Simulation summary

PBEsol ΔSCF on r²SCAN+rVV10 geometries run on bare CoSi2(111), ending in a Si-Co-Si trilayer, surface Co atom (bonded to 7 Si, and to Cl of the adsorbate; 0.5 Å below the adsorbate-free surface's top heavy atom) beside reacted SiMe2Cl2 (split into C2H6ClSi (on Co) and Cl (on Co and Si)), coverage 0.91 per nm² (remark: its lab check passed, but had no case like this; other products may be lower) finished: Co 2p3/2 binding energy shift relative to the substrate peak = -0.26 eV
r²SCAN ΔSCF on r²SCAN+rVV10 geometries run on bare Co(0001), surface Co atom (bonded to 9 Co, and to C of the adsorbate; 0.1 Å above the adsorbate-free surface's top heavy atom; one of 3 alike) beside intact adsorbed benzene, coverage 1.19 per nm² (remark: its lab check passed, but had no case like this; about the mean of a spin-split line) finished: Co 2p3/2 binding energy shift relative to the substrate peak = -0.03 eV, Co 2p3/2 XPS shift due to initial-state effects, measured from the substrate's own peak = -0.09 eV, Co 2p3/2 final-state shift vs. the substrate line = 0.06 eV